Relaxed structures from a DFT study of Cl on C's site at the Si core of the basal 30° Shockley partial in SiC (P63mc)

They can include metastable forms and reference structures, such as a clean host or a free molecule. Learned potentials proposed many of the starting structures, and made any amorphous part.

The defect in the dipole's cell (C447ClSi448, charge +1), relaxed in r2SCAN:
896
Lattice="19.1785 -20.1684 -0.681 18.2296 20.1684 0.7312 0 0 12.3107" pbc="T T T"
Si 11.867 0.264 0.048
Si 17.142 0.311 0.033
Si 20.81 -2.202 0.135
C 15.393 -0.33 0.089
C 17.277 -17.953 0.187
Si 20.838 -17.332 0.194
C 20.889 -15.442 0.248
C 20.893 -5.356 0.242
Si 19.1 -4.73 0.23
C 19.048 -2.834 0.16
C 24.423 -2.811 0.187
Si 15.488 -2.218 0.195
Si 26.193 -2.167 0.215
Si 27.338 0.706 0.214
C 15.557 -15.421 0.286
Si 19.116 -14.807 0.261
C 19.142 -12.911 0.292
C 24.502 -12.93 0.313
Si 15.588 -12.281 0.328
Si 20.926 -12.291 0.291
C 15.593 -10.398 0.327
C 20.932 -10.399 0.302
Si 17.37 -9.769 0.303
Si 22.712 -9.768 0.322
C 17.361 -7.877 0.285
C 22.704 -7.865 0.315
Si 15.581 -7.258 0.3
Si 20.915 -7.248 0.283
C 15.561 -5.373 0.273
Si 13.78 -4.754 0.313
Si 24.457 -4.711 0.279
C 13.74 -2.861 0.277
Si 10.248 -2.317 0.338
C 13.808 -12.893 0.37
C 10.257 -10.385 0.431
C 26.287 -10.409 0.382
Si 12.037 -9.768 0.379
Si 28.07 -9.78 0.447
C 12.032 -7.887 0.358
Si 10.252 -7.282 0.42
Si 26.275 -7.236 0.391
C 10.248 -5.411 0.423
C 26.265 -5.325 0.361
C 28.064 -7.862 0.47
Si 8.478 -4.783 0.496
C 8.485 -2.906 0.535
C 31.675 -5.36 0.588
Si 29.904 -4.741 0.554
C 29.917 -2.818 0.574
Si 4.997 -2.221 0.649
Si 8.667 0.247 0.591
C 3.218 -2.845 0.664
Si 31.748 -2.184 0.669
C 5.074 -0.328 0.747
C 31.888 -0.312 0.81
Si 3.326 0.312 0.775
Si 35.42 0.326 0.842
C 3.427 2.202 0.872
Si 7.051 2.785 0.937
C 8.848 2.113 0.989
C 30.197 2.378 1.007
Si 33.756 2.864 0.972
C 7.091 4.683 0.994
Si 5.304 5.335 0.963
Si 7.111 7.853 1.038
Si 10.698 5.292 1.121
Si 32.024 5.386 1.082
C 10.691 7.208 1.121
Si 28.489 3.025 1.165
C 28.485 4.859 1.178
C 26.706 7.31 1.238
Si 12.473 7.847 1.204
Si 28.49 7.913 1.179
C 12.465 9.75 1.212
Si 24.926 10.403 1.231
C 24.928 12.283 1.225
Si 12.475 12.909 1.243
C 25.001 2.249 1.33
C 12.498 4.682 1.258
C 23.183 4.753 1.328
Si 16.077 5.348 1.328
Si 21.402 5.374 1.347
Si 26.707 5.441 1.255
C 16.053 7.244 1.283
C 21.384 7.264 1.312
Si 17.828 7.875 1.305
Si 23.152 7.901 1.289
C 17.818 9.764 1.292
C 23.149 9.778 1.268
Si 14.25 10.383 1.259
Si 19.597 10.399 1.293
C 14.253 12.286 1.277
C 19.603 12.292 1.299
Si 17.828 12.914 1.306
Si 23.158 12.91 1.271
C 17.85 14.804 1.336
C 23.172 14.792 1.3
Si 16.081 15.439 1.334
Si 21.409 15.432 1.335
C 14.341 2.189 1.424
C 19.706 2.215 1.432
Si 12.524 2.784 1.354
Si 17.915 2.837 1.43
Si 23.215 2.868 1.381
C 17.866 4.725 1.36
C 16.127 17.335 1.394
Si 17.921 17.967 1.413
C 23.32 -0.307 1.538
Si 19.8 0.32 1.539
Si 25.031 0.344 1.484
Si 30.467 0.632 1.492
C 18.002 19.861 1.492
C 18.056 -0.322 1.577
Si 14.45 0.298 1.602
C 19.934 -17.958 1.718
Si 18.171 -17.325 1.739
C 16.391 -2.845 1.734
C 21.722 -2.828 1.697
Si 18.145 -2.21 1.688
Si 23.486 -2.193 1.695
C 12.662 -0.351 1.695
C 18.219 -15.436 1.794
Si 16.451 -14.798 1.828
Si 21.794 -14.816 1.796
C 21.819 -12.917 1.828
Si 18.254 -12.287 1.836
Si 23.606 -12.299 1.849
C 18.261 -10.399 1.841
Si 20.038 -9.769 1.838
C 14.694 -7.876 1.848
C 20.029 -7.872 1.824
Si 18.246 -7.252 1.817
C 18.223 -5.364 1.781
C 23.575 -5.341 1.82
Si 16.438 -4.738 1.794
Si 21.772 -4.724 1.776
C 27.19 -2.735 1.813
Si 12.826 -2.233 1.809
C 16.474 -12.906 1.858
Si 12.929 -12.264 1.921
C 12.929 -10.388 1.91
C 23.608 -10.401 1.867
Si 14.704 -9.765 1.869
Si 25.391 -9.771 1.912
C 25.383 -7.859 1.919
Si 12.912 -7.262 1.885
Si 23.592 -7.24 1.86
C 12.893 -5.376 1.869
Si 11.112 -4.756 1.945
Si 27.18 -4.674 1.901
Si 9.364 -9.769 1.979
C 9.361 -7.895 1.964
Si 7.588 -7.273 2.024
Si 28.963 -7.241 2.03
C 7.596 -5.399 2.046
C 28.968 -5.331 2.045
C 11.066 -2.83 1.952
Si 5.837 -4.749 2.105
Si 7.664 -2.259 2.117
Si 29.028 -2.16 2.126
Si 32.585 -4.724 2.155
C 5.875 -2.856 2.163
C 32.62 -2.827 2.209
Si 2.347 -2.208 2.213
C 7.826 -0.368 2.195
Si 34.427 -2.186 2.258
C 2.421 -0.314 2.291
Si 0.669 0.32 2.313
Si 6.026 0.286 2.276
C 34.515 -0.295 2.365
Si 32.732 0.37 2.431
C 6.126 2.173 2.443
Si 4.346 2.818 2.428
C 29.214 -0.309 2.477
Si 27.609 0.561 2.462
C 32.884 2.256 2.505
C 4.396 4.712 2.486
Si 9.781 2.724 2.619
Si 31.116 2.858 2.587
C 9.792 4.643 2.624
C 31.139 4.772 2.635
Si 8.001 5.305 2.558
C 8.008 7.218 2.583
C 27.626 2.389 2.733
Si 29.386 5.435 2.71
C 29.379 7.309 2.711
Si 9.793 7.842 2.65
C 9.787 9.75 2.676
Si 11.569 10.383 2.742
Si 25.849 2.931 2.846
C 25.825 4.798 2.808
Si 13.396 5.326 2.799
C 13.376 7.228 2.758
C 24.042 7.285 2.825
Si 15.155 7.862 2.81
Si 20.493 7.885 2.848
Si 25.816 7.913 2.784
C 15.144 9.756 2.804
C 20.486 9.77 2.83
C 25.814 9.783 2.763
Si 16.926 10.392 2.828
Si 22.262 10.404 2.812
C 11.568 12.294 2.766
C 16.931 12.29 2.84
C 22.267 12.291 2.812
Si 15.154 12.912 2.827
Si 20.495 12.915 2.839
C 11.607 2.135 2.897
C 22.355 2.228 2.938
C 15.192 4.712 2.868
C 20.527 4.736 2.898
Si 18.744 5.361 2.892
Si 24.051 5.403 2.853
C 18.721 7.254 2.851
C 15.177 14.805 2.856
C 20.515 14.801 2.868
Si 18.749 15.436 2.884
C 18.793 17.33 2.941
C 26.028 -0.255 3.027
C 17.038 2.205 2.978
Si 15.238 2.823 2.951
Si 20.572 2.849 2.958
C 15.402 -0.334 3.133
C 20.69 -0.314 3.099
Si 17.146 0.31 3.091
Si 22.429 0.334 3.06
C 19.045 -2.835 3.241
Si 20.806 -2.202 3.217
C 17.283 -17.953 3.273
Si 20.84 -17.333 3.269
C 20.891 -15.442 3.325
Si 19.117 -14.807 3.337
C 15.562 -5.373 3.347
C 20.891 -5.356 3.322
Si 19.099 -4.73 3.31
C 13.741 -2.865 3.334
C 24.439 -2.794 3.264
Si 15.489 -2.222 3.26
Si 26.222 -2.132 3.289
Si 11.791 0.254 3.296
C 15.562 -15.417 3.373
C 19.143 -12.911 3.369
C 24.5 -12.927 3.39
Si 15.59 -12.278 3.406
Si 20.926 -12.291 3.368
C 15.595 -10.395 3.402
C 20.932 -10.399 3.38
Si 17.371 -9.768 3.38
Si 22.712 -9.769 3.4
C 12.032 -7.887 3.436
C 17.362 -7.876 3.361
C 22.702 -7.866 3.394
Si 15.582 -7.258 3.377
Si 20.914 -7.248 3.362
C 26.277 -5.308 3.431
Si 13.781 -4.756 3.385
Si 24.47 -4.699 3.355
C 13.813 -12.885 3.451
C 10.256 -10.383 3.51
C 26.287 -10.41 3.459
Si 12.037 -9.767 3.455
Si 28.069 -9.779 3.525
C 28.063 -7.864 3.548
Si 10.252 -7.283 3.488
Si 26.281 -7.223 3.465
C 10.246 -5.413 3.493
Si 8.475 -4.789 3.585
Si 29.894 -4.705 3.617
C 8.473 -2.916 3.646
Si 10.227 -2.316 3.598
C 31.67 -5.356 3.666
C 3.219 -2.844 3.735
C 29.932 -2.806 3.665
Si 4.999 -2.221 3.718
Si 31.755 -2.195 3.77
C 5.083 -0.327 3.79
Si 3.331 0.312 3.832
Si 8.593 0.261 3.841
Si 35.429 0.326 3.909
C 3.43 2.201 3.946
C 31.887 -0.326 3.97
Si 30.158 0.394 3.972
Si 7.037 2.8 4.022
Si 33.762 2.866 4.04
Si 5.3 5.339 4.041
C 8.813 2.137 4.085
C 30.208 2.278 4.138
C 7.083 4.693 4.074
Si 7.111 7.853 4.116
C 10.218 -0.506 4.16
Si 10.7 5.292 4.195
Si 32.03 5.397 4.155
C 10.691 7.208 4.197
Si 28.488 2.955 4.259
C 12.504 4.686 4.329
C 28.488 4.821 4.256
Si 26.715 5.426 4.328
C 26.709 7.302 4.315
Si 12.474 7.847 4.281
Si 28.489 7.916 4.257
C 12.465 9.749 4.29
C 23.149 9.778 4.346
Si 14.249 10.385 4.336
Si 24.926 10.404 4.308
C 24.928 12.284 4.302
Si 12.473 12.916 4.32
Si 23.158 12.911 4.346
C 24.994 2.261 4.403
Si 12.537 2.794 4.426
C 17.864 4.724 4.439
C 23.181 4.755 4.406
Si 16.075 5.346 4.406
Si 21.402 5.375 4.424
C 16.052 7.243 4.361
C 21.384 7.265 4.389
Si 17.828 7.874 4.382
Si 23.153 7.9 4.366
C 17.818 9.763 4.369
Si 19.597 10.399 4.371
C 14.252 12.287 4.355
C 19.603 12.292 4.377
Si 17.828 12.914 4.384
C 17.852 14.804 4.413
C 23.173 14.793 4.373
Si 16.082 15.438 4.41
Si 21.409 15.432 4.41
Si 25.089 0.37 4.526
C 14.357 2.191 4.496
C 19.703 2.214 4.512
Si 17.913 2.835 4.508
Si 23.219 2.87 4.456
C 16.129 17.333 4.467
Si 17.922 17.966 4.489
C 23.349 -0.292 4.599
Si 19.789 0.32 4.62
C 18.008 19.86 4.571
C 18.037 -0.321 4.659
Si 14.535 0.297 4.664
C 19.941 -17.959 4.797
Si 18.179 -17.326 4.815
C 16.38 -2.842 4.813
C 21.728 -2.823 4.772
Si 18.138 -2.209 4.766
Si 23.494 -2.178 4.765
C 12.846 -0.366 4.752
C 18.222 -15.436 4.873
Si 16.455 -14.793 4.905
Si 21.792 -14.813 4.875
C 16.476 -12.902 4.938
C 21.818 -12.915 4.906
Si 18.256 -12.285 4.914
Si 23.606 -12.299 4.928
C 18.261 -10.398 4.918
C 23.609 -10.4 4.945
Si 14.708 -9.77 4.947
Si 20.038 -9.768 4.916
C 14.705 -7.888 4.926
C 20.028 -7.872 4.902
Si 18.244 -7.252 4.895
Si 23.593 -7.237 4.935
C 12.927 -5.415 4.946
C 18.219 -5.363 4.859
C 23.578 -5.34 4.892
Si 16.433 -4.736 4.872
Si 21.777 -4.72 4.852
C 27.195 -2.734 4.891
Si 12.872 -2.26 4.882
Si 12.929 -12.261 4.997
C 12.929 -10.387 4.989
Si 25.391 -9.769 4.988
C 9.364 -7.887 5.043
C 25.385 -7.854 4.993
Si 12.929 -7.282 4.963
Si 11.152 -4.835 5.019
Si 27.186 -4.665 4.975
C 11.166 -3.007 5.021
Si 9.365 -9.765 5.057
Si 7.587 -7.275 5.103
Si 28.964 -7.237 5.103
C 7.588 -5.404 5.126
C 28.97 -5.329 5.116
Si 5.827 -4.755 5.183
Si 32.589 -4.736 5.229
C 5.842 -2.869 5.242
Si 7.601 -2.251 5.199
Si 29.024 -2.135 5.195
C 32.642 -2.847 5.294
Si 2.356 -2.208 5.29
Si 34.439 -2.202 5.334
C 7.614 -0.358 5.295
C 2.442 -0.314 5.367
C 34.541 -0.306 5.438
Si 0.682 0.319 5.388
Si 5.929 0.302 5.367
C 29.163 -0.25 5.491
Si 32.796 0.332 5.466
C 6.102 2.187 5.524
Si 4.335 2.83 5.508
C 32.858 2.228 5.572
Si 31.11 2.891 5.646
C 4.39 4.719 5.564
Si 8.003 5.305 5.634
Si 9.8 2.737 5.686
C 9.798 4.65 5.701
C 31.139 4.772 5.702
C 8.009 7.217 5.66
Si 9.793 7.841 5.727
C 27.588 2.377 5.792
Si 29.382 5.433 5.772
C 13.375 7.226 5.837
C 29.381 7.306 5.785
C 9.787 9.748 5.752
C 25.816 9.783 5.84
Si 11.569 10.384 5.819
C 11.568 12.294 5.843
C 10.243 -0.515 5.899
Si 25.836 2.934 5.911
C 15.19 4.711 5.949
C 25.822 4.801 5.885
Si 13.393 5.322 5.88
Si 24.051 5.404 5.929
C 18.722 7.254 5.928
C 24.042 7.286 5.903
Si 15.154 7.862 5.887
Si 20.494 7.885 5.926
Si 25.818 7.91 5.859
C 15.144 9.755 5.882
C 20.486 9.77 5.908
Si 16.927 10.391 5.905
Si 22.262 10.404 5.889
C 16.933 12.287 5.917
C 22.268 12.292 5.89
Si 15.156 12.909 5.903
Si 20.496 12.915 5.916
C 15.182 14.8 5.933
C 20.517 14.802 5.946
C 11.638 2.153 5.956
C 22.358 2.229 6.015
Si 15.234 2.822 6.032
Si 20.575 2.848 6.035
C 20.528 4.735 5.975
Si 18.745 5.36 5.969
Si 18.751 15.436 5.961
C 18.797 17.331 6.018
C 25.945 -0.287 6.057
Si 22.447 0.335 6.123
Si 27.592 0.555 6.134
C 17.034 2.206 6.06
C 15.393 -0.33 6.244
C 20.702 -0.313 6.172
Si 11.867 0.264 6.203
Si 17.141 0.311 6.189
C 17.28 -17.954 6.345
Si 20.84 -17.332 6.349
C 19.048 -2.834 6.316
C 24.428 -2.804 6.34
Si 20.809 -2.201 6.291
Si 26.201 -2.14 6.343
C 15.561 -15.425 6.444
C 20.891 -15.442 6.404
Si 19.119 -14.806 6.416
C 19.144 -12.911 6.448
Si 20.927 -12.291 6.447
C 17.361 -7.876 6.441
Si 20.915 -7.247 6.438
C 15.561 -5.373 6.429
C 20.893 -5.355 6.397
Si 19.1 -4.729 6.385
Si 24.466 -4.703 6.43
C 13.74 -2.861 6.433
Si 15.488 -2.218 6.35
C 13.811 -12.89 6.526
C 24.502 -12.93 6.468
Si 15.591 -12.278 6.484
C 15.594 -10.396 6.483
C 20.932 -10.399 6.457
C 26.287 -10.411 6.535
Si 12.037 -9.767 6.535
Si 17.37 -9.768 6.459
Si 22.712 -9.768 6.477
C 12.032 -7.887 6.514
C 22.703 -7.865 6.47
Si 15.581 -7.257 6.456
Si 26.281 -7.224 6.54
C 26.277 -5.306 6.506
Si 13.78 -4.753 6.469
Si 10.248 -2.317 6.493
C 10.257 -10.386 6.587
Si 28.069 -9.781 6.6
C 28.063 -7.867 6.622
Si 10.252 -7.281 6.575
C 10.248 -5.411 6.578
C 31.672 -5.361 6.742
Si 8.477 -4.783 6.652
Si 29.897 -4.711 6.675
C 8.485 -2.905 6.691
C 29.943 -2.808 6.727
Si 8.666 0.247 6.747
C 3.218 -2.845 6.819
Si 4.998 -2.222 6.804
Si 31.763 -2.197 6.824
C 5.075 -0.328 6.903
Si 3.328 0.312 6.931
C 31.892 -0.298 6.982
Si 35.441 0.326 6.981
Si 30.16 0.354 7
C 3.428 2.202 7.028
C 8.848 2.113 7.144
Si 7.051 2.784 7.092
Si 33.757 2.858 7.109
C 7.091 4.682 7.15
Si 5.304 5.334 7.118
C 30.212 2.249 7.179
Si 32.032 5.394 7.225
Si 7.111 7.852 7.193
Si 28.487 2.979 7.299
C 28.495 4.831 7.327
Si 10.698 5.292 7.276
C 10.691 7.207 7.277
Si 28.49 7.912 7.334
C 12.498 4.682 7.413
Si 26.713 5.426 7.402
C 16.053 7.244 7.438
C 26.71 7.3 7.392
Si 12.473 7.847 7.359
Si 23.154 7.899 7.443
C 12.465 9.748 7.367
C 17.818 9.763 7.447
C 23.149 9.777 7.424
Si 14.25 10.384 7.414
Si 19.597 10.398 7.448
Si 24.926 10.402 7.386
C 14.253 12.286 7.433
C 24.928 12.282 7.381
Si 12.473 12.911 7.396
Si 23.158 12.91 7.426
C 24.997 2.25 7.482
Si 12.524 2.784 7.51
Si 23.22 2.866 7.534
C 17.866 4.725 7.516
C 23.183 4.752 7.483
Si 16.077 5.348 7.483
Si 21.403 5.374 7.502
C 21.385 7.264 7.467
Si 17.828 7.874 7.46
C 19.604 12.291 7.454
Si 17.829 12.913 7.461
C 17.854 14.802 7.491
C 23.173 14.792 7.456
Si 16.085 15.434 7.486
Si 21.409 15.431 7.491
C 16.135 17.33 7.547
Si 25.069 0.352 7.598
C 14.341 2.189 7.579
C 19.705 2.215 7.588
Si 17.915 2.837 7.585
Si 17.927 17.964 7.567
C 18.013 19.858 7.647
C 18.055 -0.322 7.733
C 23.341 -0.3 7.689
Si 19.799 0.32 7.694
Si 18.145 -2.21 7.843
Si 23.491 -2.185 7.842
Si 14.45 0.298 7.757
C 19.935 -17.959 7.874
Si 18.174 -17.325 7.893
C 18.221 -15.436 7.949
C 18.223 -5.364 7.937
Si 16.438 -4.738 7.949
Si 21.774 -4.722 7.929
C 16.391 -2.845 7.889
C 21.725 -2.825 7.851
C 12.662 -0.351 7.851
Si 16.455 -14.799 7.981
Si 21.795 -14.816 7.952
C 16.475 -12.907 8.013
C 21.82 -12.917 7.983
Si 18.255 -12.287 7.991
Si 23.606 -12.299 8.004
C 18.261 -10.399 7.996
C 23.608 -10.401 8.022
Si 14.703 -9.765 8.025
Si 20.038 -9.769 7.993
C 14.693 -7.876 8.004
C 20.029 -7.872 7.979
Si 12.912 -7.262 8.041
Si 18.246 -7.252 7.972
Si 23.592 -7.239 8.012
C 12.893 -5.376 8.024
C 23.576 -5.341 7.97
Si 27.186 -4.673 8.046
C 27.207 -2.729 7.963
Si 12.826 -2.233 7.964
Si 12.928 -12.264 8.074
C 12.927 -10.39 8.065
Si 9.364 -9.77 8.134
Si 25.391 -9.772 8.063
C 9.361 -7.896 8.12
C 25.383 -7.859 8.066
Si 11.112 -4.756 8.1
C 11.065 -2.83 8.107
Si 7.588 -7.274 8.179
Si 28.963 -7.248 8.173
C 7.596 -5.399 8.201
C 28.97 -5.339 8.18
Si 29.048 -2.177 8.248
Si 5.837 -4.749 8.26
Si 32.588 -4.734 8.298
C 5.875 -2.856 8.318
Si 7.664 -2.259 8.272
C 32.634 -2.833 8.367
Si 2.349 -2.208 8.369
Si 34.442 -2.205 8.411
C 7.827 -0.368 8.35
C 2.422 -0.314 8.447
Si 6.026 0.286 8.432
C 34.543 -0.308 8.51
Si 0.673 0.32 8.47
Si 32.809 0.339 8.517
Si 27.631 0.551 8.491
C 29.286 -0.302 8.554
C 6.127 2.173 8.599
C 32.861 2.226 8.646
Si 4.346 2.818 8.584
C 4.396 4.711 8.642
Si 31.122 2.895 8.691
Si 8.001 5.304 8.713
C 8.008 7.217 8.738
Si 9.781 2.724 8.774
C 9.792 4.643 8.779
C 31.135 4.766 8.773
Si 9.792 7.841 8.805
C 9.786 9.749 8.83
C 27.625 2.363 8.868
Si 29.375 5.426 8.856
C 13.376 7.228 8.914
C 29.379 7.3 8.866
Si 25.819 7.907 8.937
C 25.815 9.779 8.918
Si 11.57 10.381 8.896
C 11.568 12.29 8.92
Si 25.852 2.921 8.985
C 15.192 4.712 9.023
C 25.831 4.79 8.961
Si 13.395 5.326 8.954
Si 18.744 5.36 9.047
Si 24.054 5.399 9.005
C 18.722 7.254 9.006
C 24.045 7.282 8.98
Si 15.155 7.862 8.965
Si 20.493 7.885 9.003
C 15.145 9.755 8.959
C 20.486 9.77 8.986
Si 16.927 10.391 8.983
Si 22.262 10.404 8.966
C 16.933 12.288 8.995
C 22.267 12.291 8.967
Si 15.155 12.908 8.98
Si 20.495 12.915 8.994
C 15.18 14.803 9.01
C 20.516 14.801 9.024
Si 18.75 15.435 9.04
C 11.607 2.135 9.052
C 17.037 2.205 9.133
C 22.354 2.228 9.092
Si 15.238 2.823 9.107
Si 20.572 2.848 9.112
C 20.527 4.735 9.052
C 18.795 17.329 9.097
C 26.063 -0.257 9.161
Si 17.146 0.31 9.246
Si 22.436 0.334 9.204
C 15.402 -0.334 9.289
C 20.695 -0.313 9.251
C 17.276 -17.954 9.423
Si 20.841 -17.333 9.425
C 19.047 -2.834 9.396
C 24.441 -2.796 9.414
Si 15.489 -2.222 9.415
Si 20.808 -2.201 9.369
Si 26.217 -2.133 9.414
C 15.559 -15.428 9.519
C 20.891 -15.442 9.481
Si 19.118 -14.807 9.493
C 19.143 -12.912 9.525
C 24.5 -12.927 9.545
Si 20.927 -12.291 9.524
C 20.932 -10.399 9.535
Si 17.37 -9.769 9.535
C 17.361 -7.877 9.516
C 22.703 -7.867 9.548
Si 15.581 -7.258 9.533
Si 20.914 -7.248 9.516
C 15.562 -5.374 9.503
C 20.892 -5.355 9.476
Si 13.781 -4.756 9.541
Si 19.099 -4.73 9.464
Si 24.465 -4.703 9.504
C 13.741 -2.865 9.489
Si 11.791 0.254 9.451
C 13.811 -12.891 9.6
Si 15.59 -12.279 9.559
C 15.594 -10.397 9.557
C 26.287 -10.409 9.613
Si 12.037 -9.768 9.611
Si 22.712 -9.769 9.554
C 12.032 -7.888 9.591
Si 10.252 -7.283 9.643
Si 26.276 -7.237 9.612
C 10.246 -5.413 9.649
C 26.269 -5.324 9.571
C 10.256 -10.385 9.664
Si 28.07 -9.781 9.679
C 28.065 -7.863 9.701
Si 8.475 -4.789 9.741
Si 29.906 -4.765 9.729
C 31.679 -5.37 9.816
C 8.473 -2.916 9.802
C 29.946 -2.856 9.782
Si 10.227 -2.316 9.754
Si 30.309 0.47 9.842
C 3.219 -2.844 9.891
Si 4.999 -2.221 9.874
Si 31.766 -2.212 9.909
C 5.083 -0.327 9.946
Si 3.331 0.312 9.988
Si 8.593 0.261 9.996
C 31.908 -0.308 10.068
Si 35.432 0.326 10.071
C 3.43 2.201 10.102
C 8.813 2.137 10.24
Si 7.037 2.8 10.177
Si 33.753 2.856 10.194
C 7.083 4.693 10.229
Si 5.301 5.339 10.197
C 10.218 -0.507 10.316
C 30.219 2.252 10.252
Si 32.032 5.394 10.308
Si 7.111 7.853 10.271
Si 28.477 2.932 10.384
C 28.491 4.797 10.412
Si 10.7 5.292 10.35
C 10.691 7.208 10.353
Si 12.474 7.846 10.436
Si 28.49 7.914 10.412
C 12.465 9.748 10.445
C 12.504 4.686 10.484
Si 26.715 5.421 10.479
C 16.053 7.243 10.516
C 21.384 7.265 10.544
C 26.712 7.296 10.47
Si 17.828 7.874 10.538
Si 23.153 7.9 10.519
C 17.818 9.763 10.525
C 23.149 9.778 10.5
Si 14.251 10.381 10.492
Si 19.597 10.398 10.526
Si 24.926 10.404 10.462
C 14.256 12.283 10.51
C 19.603 12.291 10.532
C 24.928 12.284 10.457
Si 12.478 12.902 10.472
Si 17.828 12.913 10.539
Si 23.158 12.91 10.501
C 23.173 14.793 10.529
Si 25.093 0.37 10.65
C 24.998 2.262 10.553
Si 12.537 2.794 10.581
Si 23.216 2.869 10.607
C 17.865 4.724 10.594
C 23.182 4.754 10.56
Si 16.076 5.346 10.562
Si 21.402 5.375 10.578
C 17.852 14.803 10.569
Si 16.083 15.436 10.566
Si 21.41 15.432 10.566
C 16.131 17.333 10.627
Si 17.926 17.964 10.647
C 23.355 -0.294 10.744
C 14.357 2.191 10.651
C 19.703 2.214 10.667
Si 17.913 2.835 10.664
C 18.006 19.859 10.727
C 18.038 -0.32 10.813
Si 14.535 0.297 10.819
Si 19.791 0.319 10.773
C 21.73 -2.823 10.926
Si 18.138 -2.209 10.921
Si 23.496 -2.181 10.916
C 12.846 -0.366 10.907
C 19.938 -17.959 10.951
Si 18.175 -17.327 10.972
C 18.219 -15.437 11.026
Si 21.791 -14.813 11.031
C 18.22 -5.363 11.014
C 23.577 -5.342 11.046
Si 16.433 -4.736 11.028
Si 21.776 -4.721 11.007
C 16.381 -2.842 10.968
C 27.147 -2.796 11.044
Si 12.872 -2.26 11.038
Si 16.451 -14.797 11.06
C 16.473 -12.905 11.09
C 21.818 -12.915 11.061
Si 18.254 -12.287 11.069
Si 23.606 -12.299 11.083
C 12.929 -10.39 11.143
C 18.26 -10.399 11.074
C 23.608 -10.401 11.101
Si 14.708 -9.772 11.102
Si 20.038 -9.769 11.071
Si 25.391 -9.772 11.143
C 14.705 -7.889 11.081
C 20.028 -7.872 11.057
C 25.384 -7.858 11.147
Si 12.929 -7.282 11.118
Si 18.244 -7.252 11.05
Si 23.592 -7.24 11.089
C 12.927 -5.416 11.101
Si 27.138 -4.729 11.128
Si 12.928 -12.266 11.152
Si 9.366 -9.765 11.212
C 9.364 -7.887 11.198
Si 11.152 -4.836 11.174
C 11.166 -3.007 11.176
Si 7.587 -7.275 11.258
Si 28.962 -7.247 11.259
C 7.589 -5.404 11.281
C 28.966 -5.316 11.267
Si 5.827 -4.755 11.339
Si 28.975 -2.59 11.295
Si 32.586 -4.736 11.381
C 5.842 -2.869 11.398
C 32.63 -2.835 11.444
Si 7.601 -2.251 11.354
Si 2.355 -2.208 11.447
Si 34.437 -2.198 11.492
C 7.614 -0.358 11.45
C 2.439 -0.313 11.523
Cl 29.035 -0.332 11.547
Si 0.678 0.319 11.548
Si 5.929 0.302 11.523
C 34.525 -0.303 11.591
Si 32.783 0.347 11.636
C 6.102 2.187 11.679
C 32.85 2.231 11.73
Si 4.335 2.83 11.664
C 4.39 4.719 11.72
Si 9.8 2.737 11.842
Si 31.11 2.899 11.796
C 31.138 4.774 11.844
Si 8.003 5.305 11.79
C 8.008 7.218 11.816
C 9.798 4.65 11.856
Si 29.38 5.43 11.928
C 29.379 7.303 11.938
Si 9.793 7.84 11.883
C 9.787 9.749 11.908
C 27.585 2.392 11.954
C 25.821 4.811 12.043
Si 13.393 5.322 12.035
C 13.375 7.226 11.993
Si 15.154 7.861 12.043
Si 25.817 7.912 12.014
C 15.144 9.755 12.038
C 25.816 9.783 11.994
Si 11.569 10.382 11.975
Si 22.262 10.405 12.044
C 11.568 12.295 11.999
C 22.268 12.293 12.045
C 10.244 -0.515 12.055
C 11.638 2.153 12.111
Si 25.81 2.959 12.06
C 15.19 4.711 12.104
C 20.529 4.735 12.13
Si 18.745 5.36 12.124
Si 24.044 5.409 12.084
C 18.722 7.254 12.084
C 24.041 7.288 12.058
Si 20.494 7.885 12.081
C 20.486 9.77 12.064
Si 16.926 10.391 12.061
C 16.932 12.288 12.073
Si 15.155 12.909 12.059
Si 20.496 12.916 12.072
C 15.178 14.803 12.089
C 20.517 14.802 12.101
Si 18.75 15.437 12.118
C 25.901 -0.307 12.215
C 17.035 2.206 12.215
C 22.361 2.228 12.169
Si 15.234 2.822 12.187
Si 20.575 2.848 12.19
C 18.797 17.331 12.176
C 20.703 -0.313 12.324
Si 22.446 0.334 12.272
